crystal  space group  system  theory  remark  result
Ti6TaAlC4  P-6m2  neutral O interstitial, 48-atom supercell, referenced to the pure elements  r²SCAN  -  ΔE_f -5.28 eV
Hf2Nb3C2N3  C2/m  -  GGA-PBEsol  -  K_0 290 GPa
Nb3V3Mo6Si4  P1  -  LDA  doubtful: it includes the strain energy of another functional's geometry  formation energy -0.45 eV/atom
BaMnRhAs2  I-4m2  -  r²SCAN  -  magnetic moment 0.57 Bohr magnetons per atom
Hf3Zr3CN3  Cm  neutral Zr-on-Hf antisite defect (next to 3 C and 3 N), 30-atom supercell, referenced to the pure elements  PET-MAD-S 1.6 (machine-learned potential)  -  ΔE_f 0.00 eV
Zr2Ni2Sb  P4/mbm  (100) face, thickness t = 10.2 Å  PBEsol+DMFT  -  maximum long-time d-shell magnetic moment in the paramagnetic phase 0.065 μ_B; largest instantaneous d-electron local moment 1.030 μ_B; QP mass enhancement 1.110
Y3Co2Ni  P4/mmm  (110) face, thickness t = 7.0 Å  GGA-PBEsol  -  magnetic moment 0.08 Bohr magnetons per atom
plutonium dioxide (PuO2)  Fm-3m  neutral O self-interstitial, calculated in a cell of 24 atoms  HSE  -  total spin magnetic moment of the cell 30 μ_B; largest local magnetic moment (spin contribution) 3.728 μ_B
SrAuO2  C2/m  neutral O vacancy (4-fold site), 24-atom supercell, referenced to the pure elements  HSE  doubtful: it includes the strain energy of another functional's geometry  ΔE_f 1.85 eV
Sr7Ag3  P63mc  Li dopant on an Ag site, 8.33% Li doping  GGA-PBEsol  -  average DOS within approximately ±0.4 eV of the Fermi level 0.893 states/eV per atom
TaCo  P63/mmc  (10-10) face, thickness t = 12.9 Å  HSE  -  theoretical energy band gap 0.00 eV
Ti3AlC2  P63/mmc  Ni substituting for Al, 1 in 8  PET-OMat-S (machine-learned potential)  -  substitution energy E_sub 1.15 eV
NbAu4Ag  P4/mmm  (110) face, thickness t = 6.1 Å  GGA-PBEsol  -  surface energy per unit area 1.48 J m-2
cobalt distannide (CoSn2)  I4/mcm  (100) face, thickness t = 6.3 Å  r2SCAN+rVV10  -  average DOS within approximately ±0.2 eV of the Fermi level 0.701 states/eV per atom
Na3Ca3AlSb4  P63mc  neutral H interstitial, calculated in a cell of 44 atoms  HSE  -  theoretical maximum bandgap in the neighbourhood of the Fermi energy 0.986 eV; theoretical energy gap between occupied and unoccupied states 0.000 eV
WMoSTe3  P21/m  sheet, 1 layer  HSEsol  -  theoretical smallest valence-to-conduction band gap at the same k-point 1.603 eV
rhombohedral barium bismuthate  R-3  (10-10) face, thickness t = 5.3 Å  r²SCAN  -  surface energy per unit area 0.87 J m-2
YTiSi2O7  C2  neutral O vacancy (site 2 of 4), 33-atom cell  GGA-PBEsol  -  total spin magnetic moment of the cell 3 μ_B; largest local magnetic moment (spin contribution) 0.716 μ_B
tetragonal lead titanate  -  Si dopant on an O site (1-fold site), 1 of 18 replaced  r²SCAN  -  total spin magnetic moment of the cell 2 μ_B; largest local magnetic moment (spin contribution) 0.533 μ_B
ordered Mg0.25Cd0.25Zn0.5Te  R3m  (11-20) face, thickness t = 6.6 Å  HSE  -  theoretical energy band gap 2.59 eV
yttrium orthovanadate (YVO4)  I41/amd  Sn dopant on a vanadium site, 1 of 6 replaced  r²SCAN  doubtful  substitution energy E_sub 7.30 eV
CaSc4Pd5  P4/mmm  (110) face, thickness t = 9.4 Å  HSE  -  average DOS within approximately ±0.2 eV of the Fermi level 0.493 states/eV per atom
Ti2MnTe6  -  As dopant on a Te site (next to 2 Mn and 1 Ti) in a sheet, 1 of 18 replaced  GGA-PBEsol  doubtful  DOS spin polarization near E_F -17.84 %; total spin magnetic moment of the cell 7.067 μ_B
ordered Cs0.5K0.5C  Pnma  (010) face, thickness t = 14.6 Å  SG4  doubtful: it includes the strain energy of another functional's geometry  surface energy per unit area 0.22 J m-2
ZrVSb  I4/mmm  -  r2SCAN+D3(BJ)-ATM  -  volume 19.3 Å^3/atom
WRu3CoSi5  P4mm  (110) surface, 8.2 Å film  HISS  -  theoretical energy band gap 0.00 eV
distrontium cuprate (Sr2CuO3)  Immm  Hf dopant on a Cu site, 1 of 5 replaced  AM05  -  average DOS within approximately ±0.4 eV of the Fermi level 0.243 states/eV per atom
TiAl5  C2/m  (010) face, thickness t = 12.8 Å  r²SCAN  -  average distance from each atom to its closest neighbor 2.716 Å; z_max − z_min of the slab's atomic positions 11.01 Å; smallest interatomic separation 2.669 Å
ThIn2PbTe4  P2/m  Cd dopant on an In site (site 1 of 2), 1 of 8 replaced  r²SCAN  -  theoretical maximum bandgap in the neighbourhood of the Fermi energy 0.246 eV; theoretical energy gap between occupied and unoccupied states 0.000 eV
Y2PtSi3  P6/mmm  Zr dopant on an Y site (next to 12 Si), 1 of 8 replaced  GGA-PBEsol  doubtful  substitution energy E_sub 0.78 eV
Hf2ZnIn  -  (110) film, ~8 Å thick  LDA  -  average DOS within approximately ±0.2 eV of the Fermi level 0.924 states/eV per atom
A15 Ti3Ir  Pm-3n  Co dopant on a Ti site, 1 of 24 replaced  SevenNet-0 (machine-learned potential)  -  substitution energy E_sub 0.24 eV